Calculated properties

Within HSE06, the Cl_{S} defect in KNa₂PO₃S in Cm, monoclinic (1 of 4 replaced) is found to have a lattice constant a of 7.737 Å, a unit-cell parameter b of 7.876 Å, a unit cell dimension c of 5.540 Å, a mean distance between the dopant and the closest atom of 2.661 Å and a lattice volume change on a per-atom basis of 1.609 %. Mg₂RhIn in Cmcm, orthorhombic was studied in SCAN+rVV10 (remark: doubtful: it includes the strain energy of another functional's geometry), where its ΔE_f equals -0.4 eV atom⁻¹. Within r2SCAN, Pb substituting for Sc (site 2 of 2) in LaY3Sc4O12 in Pm (1 in 8) is found to have a lattice constant a of 5.525 Å, a unit-cell parameter b of 8.058 Å, a unit cell dimension c of 5.788 Å, a ⟨d⟩ from the doped site to its 6 NNs of 2.287 Å and a lattice volume change on a per-atom basis of 2.815 %. Within optB88-vdW, the Pt_{Pd} defect (site 3 of 3) in Pd₅Sn in C2/m, monoclinic (1 of 30 replaced) (remark: doubtful: it includes the strain energy of another functional's geometry) is found to have a ΔE_sub of 0.2 eV.